DFT results

At the r2SCAN+rVV10 level, a freestanding sheet of GaIn₂Sb₃Se₆Te₃ (remark: doubtful: it includes the strain energy of another functional's geometry) shows an energy of mixing from SbGaSe2Te and SbInSe2Te as such sheets of -2.018 meV/atom.